Simulation summary

Formula & Space group & Case & Functional & Result \\
\hline
NbP & P-6m2 & +1% biaxial strain in the (0001) plane & PET-OMAD-S (machine-learned potential) & volume 15.7 Å³ per atom \\
Mo$_{6}$IrAu & Pm$\bar{3}$ & +1% biaxial strain in the (110) plane & DFT (PBE) & density 12.55 g/cm³; mean distance to the nearest neighbour 2.541 Å; longest distance from Au to its first shell of neighbours 2.842 Å; strain normal to the (110) plane -1.175 % \\
Ca2TeSeO6 & Pm & - & SevenNet-l3i5 (machine-learned potential) & formation energy -1.87 eV per atom \\
TiSiO$_{4}$ & P2 & - & HSE06 hybrid DFT & theoretical band gap 5.78 eV \\